| Compound | System | Theory | Remark | C_Q (e²qQ/h) of ²H [MHz] | Asymmetry η_Q of the quadrupole coupling tensor |
|---|---|---|---|---|---|
| a-InGaZnO4 | H atom (neighbours Ga at 1.67 Å (which has 4 O), In at 2.23 Å (5 O); nearest O at 2.58 and 2.61 Å) at an O vacancy holding one H (charge +1; as H on metal; the missing O was bonded to 1 In, 1 Ga and 1 Zn; nearest metals Ga at 2.0 Å, In at 2.3 Å, Zn at 2.5 Å, Ga at 2.8 Å and Ga at 3.2 Å) | r2SCAN | such values missed their lab check, which had only other elements; a learned potential made the glass | 0.056 | 0.13 |